Simulation summary

r²SCAN predicts that Ca3Cu2Sn4 (C2/m) has an absorption of a small sphere in water (400 to 700 nm) of 13 μm²/μm³ and an absorption of a small sphere in water (700 to 1350 nm) of 6.6 μm²/μm³.
r²SCAN gives Pd2LaBa (P2_1/m, #11) an absorption of a small sphere in water (400 to 700 nm) of 19 μm²/μm³ and an absorption of a small sphere in water (700 to 1350 nm) of 7.5 μm²/μm³.
r²SCAN predicts that Pt3Ga7 (Im-3m) has an absorption of a small sphere in water (400 to 700 nm) of 14 μm²/μm³ and an absorption of a small sphere in water (700 to 1350 nm) of 5.4 μm²/μm³.
r²SCAN gives AlGa2Zn5 (Pbam, #55) an absorption of a small sphere in water (400 to 700 nm) of 4.4 μm²/μm³ and an absorption of a small sphere in water (700 to 1350 nm) of 0.91 μm²/μm³.
r²SCAN gives MgCu6S6 (R-3m, #166) an absorption of a small sphere in water (400 to 700 nm) of 7.6 μm²/μm³ and an absorption of a small sphere in water (700 to 1350 nm) of 20 μm²/μm³.
r²SCAN gives Ir2TaTiCa (I-4m2, #119) an absorption of a small sphere in water (400 to 700 nm) of 14 μm²/μm³ and an absorption of a small sphere in water (700 to 1350 nm) of 7.7 μm²/μm³.
r²SCAN gives Co2CaBP (I4mm, #107) an absorption of a small sphere in water (400 to 700 nm) of 20 μm²/μm³ and an absorption of a small sphere in water (700 to 1350 nm) of 5.9 μm²/μm³.
r²SCAN predicts that In3La2Si2 (C2/m, #12) has an absorption of a small sphere in water (400 to 700 nm) of 15 μm²/μm³ and an absorption of a small sphere in water (700 to 1350 nm) of 4.2 μm²/μm³.
r²SCAN predicts that TbNi4Si (Cmmm) has an absorption of a small sphere in water (400 to 700 nm) of 22 μm²/μm³ and an absorption of a small sphere in water (700 to 1350 nm) of 4.2 μm²/μm³.
r²SCAN predicts that RuCo2Mo (P4/mmm, #123) has an absorption of a small sphere in water (400 to 700 nm) of 6.8 μm²/μm³ and an absorption of a small sphere in water (700 to 1350 nm) of 2.4 μm²/μm³.
r²SCAN predicts that Al3AgY3Si2 (P-62m, #189) has an absorption of a small sphere in water (400 to 700 nm) of 12 μm²/μm³ and an absorption of a small sphere in water (700 to 1350 nm) of 4.0 μm²/μm³.
r²SCAN predicts that InPtPdTi (F-43m, #216) has an absorption of a small sphere in water (400 to 700 nm) of 14 μm²/μm³ and an absorption of a small sphere in water (700 to 1350 nm) of 6.7 μm²/μm³.
r²SCAN gives HgTl (Pm-3m) an absorption of a small sphere in water (400 to 700 nm) of 25 μm²/μm³ and an absorption of a small sphere in water (700 to 1350 nm) of 1.9 μm²/μm³.
r²SCAN predicts that Sc5SeS5 (C2/m) has an absorption of a small sphere in water (400 to 700 nm) of 10 μm²/μm³ and an absorption of a small sphere in water (700 to 1350 nm) of 29 μm²/μm³.
r²SCAN gives LaIr2P2 (I4/mmm) an absorption of a small sphere in water (400 to 700 nm) of 20 μm²/μm³ and an absorption of a small sphere in water (700 to 1350 nm) of 7.0 μm²/μm³.
r2SCAN+rVV10 predicts that La3PtNTe (P21/m) has an absorption of a small sphere in water (400 to 700 nm) of 9.1 μm²/μm³ and an absorption of a small sphere in water (700 to 1350 nm) of 12 μm²/μm³.